Computed values

formula	functional	remark	result
isolated Pt adatom at the B-type step (triangular microfacet) on Al(111)	transition-state theory on PBEsol with r2SCAN+rVV10's prefactor	the same calculation in r2SCAN+rVV10 missed its lab check on barriers; the adatom is metastable, as it's lower once it enters or rearranges the surface; the prefactor is assumed, and may be tenfold off	hop frequency per pathway on the terrace at 25 °C 9.7e+09 s⁻¹; hop frequency per pathway on the terrace at 100 °C 2.9e+10 s⁻¹; hop frequency per pathway on the terrace at 250 °C 9.9e+10 s⁻¹
Al monomer at an A step (square microfacet) on Pd(111)	transition-state theory on r2SCAN+rVV10 with PBEsol's prefactor	this method missed its lab check on barriers; the adatom is metastable, as it's lower once it enters or rearranges the surface; the slab's magnetism may be an artefact	hop frequency per pathway on the terrace at 25 °C 6.3e+09 s⁻¹; hop frequency per pathway on the terrace at 100 °C 2.3e+10 s⁻¹; hop frequency per pathway on the terrace at 250 °C 1e+11 s⁻¹
a single Mg adatom at an A step (with a square microfacet) of Pt(111)	transition-state theory on RPBE with PBEsol's prefactor	the same calculation in r2SCAN+rVV10 missed its lab check on barriers; only a scale, as the barrier is under 3 kT	hop frequency per pathway on the terrace at 250 °C 2.4e+11 s⁻¹; hop frequency per pathway on the terrace at 400 °C 4.3e+11 s⁻¹